Calculated properties

formula & space group & functional & remark & ΔH$_f$ [eV/atom] & observed \\
\hline
NbW$_3$Se$_8$ & Pm & rev-vdW-DF2 & - & -0.53 & - \\
Mn3PtCu2Sb3 & P3m1 & PBE & doubtful: it includes the strain energy of another functional's geometry & -0.03 & - \\
AgGaSn2O6 & R3 & PBE & doubtful: it includes the strain energy of another functional's geometry & -1.17 & - \\
SnSi$_5$C$_6$ & P3m1 & PBE & - & 0.00 & - \\
lanthanum yttrium oxide & P3m1 & LDA & - & -3.86 & - \\
HfSnO4 & P-4m2 & r2SCAN & doubtful: it includes the strain energy of another functional's geometry & -2.80 & - \\
Zr$_3$Si$_3$N$_8$ & Pm & PET-MAD-S 1.6 (machine-learned potential) & - & -1.31 & - \\
HfSiO4 & F-43m & r2SCAN & - & -3.31 & HfSiO4 (hafnon (zircon structure), I41/amd): formation enthalpy -2050.6 kJ/mol (298 K, drop solution calorimetry) \\
VMnAl$_2$B$_2$ & Amm2 & PBE & doubtful: it includes the strain energy of another functional's geometry & -0.43 & - \\
LuGa$_2$AlO$_6$ & R3 & PBE & doubtful: it includes the strain energy of another functional's geometry & -2.43 & - \\
SbB$_2$As$_3$ & P$\bar{3}$m1 & LDA & doubtful: it includes the strain energy of another functional's geometry & 0.24 & - \\
TaMoCN & R3m & WC & doubtful: it includes the strain energy of another functional's geometry & -0.56 & - \\
Cs$_4$V$_2$O$_7$ & P6$_3$/mmc & PBE+U & - & -2.37 & - \\
PbCdSSe & R3m & MACE-MPA-0 (machine-learned potential) & - & -0.52 & - \\
ScCa2BiO6 & P4/mmm & RPBE & - & -2.07 & - \\
cesium lead trichloride & Pnma & PET-OMAD-S+D3(BJ) (machine-learned potential) & - & -1.64 & - \\
GaAsP$_2$Se$_6$ & P2$_1$ & PET-OMat-S (machine-learned potential) & - & -0.09 & - \\
In$_2$AsSb & P$\bar{4}$m2 & PBEsol & - & -0.12 & - \\
osmium diselenide & Pa$\bar{3}$ & LAK & - & -0.19 & formation enthalpy -120.1 kJ/mol (298.15 K) \\
Pb$_2$MnHgO$_4$ & P4/mmm & LAK & doubtful: it includes the strain energy of another functional's geometry & -1.39 & - \\
AlB$_7$As$_8$ & Imm2 & PBEsol & doubtful: it includes the strain energy of another functional's geometry & 0.54 & - \\
Mo$_7$Ir$_3$ & P3m1 & PBEsol & - & 0.04 & - \\
skippenite (Bi2Se2Te) & R-3m & rev-vdW-DF2 & - & -0.30 & formation enthalpy -128 kJ/mol \\
K5SeCl3 & P-62m & PBE+D3(BJ) & doubtful: it includes the strain energy of another functional's geometry & -1.52 & - \\